We ran RPBE at r2SCAN's lattice on Hf-site Si paired with Hf-site Si (Si(Hf)–Si(Hf)) in o-HfO2 (Pca21) (charge -2, C1 symmetry, local vibrational mode: the 2nd highest of 7) (remark: its lab check passed, but had no case like this) and found that its harm. freq. is 904 1/cm.

When a vacancy on the P sublattice paired with In-site Si (V(P)–Si(In)) in ZB InP (charge 0, Cs symmetry, local vibrational mode: the 4th highest of 6, in a phonon gap) is calculated with r2SCAN (remark: its lab check passed, but had no case like this), the harm. freq. is 210 1/cm and the harmonic wavenumber for ²⁸Si → ³⁰Si isotopic substitution at the Si atom of the defect is 206 1/cm.

When the band of the twist of CH2 bonded to C and N (2 modes per cell) at the reacting site after the step O-H* + SiMe3(NEt2) → O-SiMe2(NEt2)* + CH4 on hydroxylated (101) face of α-cristobalite SiO2 with 4.9 OH nm⁻² present as single silanols (1.6 nm² cell) is calculated with r2SCAN+rVV10 (remark: such values missed their lab check in r2SCAN+rVV10; the product may have lower forms), the intensity-weighted band centre (harmonic) is 1337 1/cm.

We ran r2SCAN+rVV10 on a gain peak (mostly the O-H stretch of hydrogen-bonded OH bonded to Ga and In; the higher in wavenumber of 2 such) in the infrared difference spectrum (after less before, reacting groups only, field normal to the surface, 20 cm-1 line width) of the step O-H* + MoO2Cl2 → O-MoO2Cl* + HCl on a-InGaZnO4 surface at a coverage of 6.9 OH/nm² (1.2 nm² cell) (remark: such values missed their lab check in r2SCAN+rVV10; one small patch, and a learned potential made the glass; the product may have lower forms) and found that its harm. freq. is 3409 1/cm.

We ran PBEsol on the band of the Al-F stretch of F bonded to two Al (mixed with the symmetric Al-F stretch of F bonded to two Al; motion of the slab's own bonds; 20 modes per cell) on fluorinated α-Al2O3(0001), with 15.3 bridging F per nm² (1.4 nm² cell) (remark: such values missed their lab check in r2SCAN+rVV10) and found that its intensity-weighted band centre (harmonic) is 636 1/cm.

We ran PBEsol on the band of the Si-H stretch of SiH bonded to three Si (4 modes per cell) at the reacting site after the step GeCl4(g) → GeCl3* + Cl* (at two bonded surface atoms (bare Si and bare Si)) on Si(110) slab with H atoms on the remaining surface sites (1.3 nm² cell) (remark: the product may have lower forms) and found that its intensity-weighted band centre (harmonic) is 2117 1/cm.

We ran PBEsol on the band of the C-C stretch of CH3 bonded to C (mixed with the rock of CH3 bonded to C; the highest in wavenumber of 3 such; 4 modes per cell) at the reacting site after the step Hf(NEtMe)4 → Hf(NEtMe)3* + NEtMe* on pristine (0001) face of beta-Si3N4 (1.5 nm² cell) (remark: such values missed their lab check in r2SCAN+rVV10; the product may have lower forms) and found that its intensity-weighted band centre (harmonic) is 1041 1/cm.

When a C self-interstitial paired with Si-site As (C(i)–As(Si)) in 4H-SiC (4H polytype, charge -1, C1 symmetry, local vibrational mode: the highest of 2, mainly a stretch of C-C) is calculated with r2SCAN, the harm. freq. is 1346 1/cm, the ω_harm (¹²C → ¹³C at the defect's C) is 1315 1/cm and the harmonic frequency with one ¹²C atom 1.45 Å from the defect's C replaced by ¹³C is 1327 1/cm.